Simulation summary

When LiSCN (space group Pnma, orthorhombic) is calculated with r2SCAN, the formation energy is -0.45 eV/atom.

We ran r2SCAN on YZn3Si (space group I4mm, tetragonal) and found that its formation energy is -0.47 eV/atom.

When V12Pt3As (space group Pmmm) is calculated with r2SCAN, the formation energy is -0.48 eV/atom.

We ran r2SCAN on Ca6SnGe2 (space group Immm) and found that its formation energy is -0.64 eV/atom.

When Ca2Au6Ge (space group Fm-3m) is calculated with r2SCAN, the formation energy is -0.48 eV/atom.

When C8H20NiO4P2S4 (space group P21/c, monoclinic) is calculated with r²SCAN+rVV10, the formation energy is -0.44 eV/atom.

When Co2PtS4 (space group Fd-3m, cubic) is calculated with r2SCAN, the formation energy is -0.46 eV/atom.

When Ag2(NH3)(N5)2 (space group P21/c) is calculated with r2SCAN, the formation energy is 0.29 eV/atom.

We ran r2SCAN on K2NaH3 (space group P-3m1, trigonal) and found that its formation energy is -0.26 eV/atom.

When Rb3Y3NpO8 (space group R-3m) is calculated with r2SCAN, the formation energy is -3.07 eV/atom.

When La4AsTe3 (space group Cmmm, orthorhombic) is calculated with r²SCAN+rVV10, the formation energy is -1.87 eV/atom.

We ran r2SCAN on Ca6PdIn5 (space group Immm, orthorhombic) and found that its formation energy is -0.57 eV/atom.

When Mg2AlB6 (space group Pbam, orthorhombic) is calculated with r2SCAN, the formation energy is -0.17 eV/atom.

When Y2AgIn (space group P4/mmm, tetragonal) is calculated with r2SCAN, the formation energy is -0.47 eV/atom.

We ran r2SCAN on Sc3RhIr2Sn3 (space group P-62m, hexagonal) and found that its formation energy is -0.90 eV/atom.

We ran r2SCAN on 9R Cu and found that its formation energy is 0.01 eV/atom.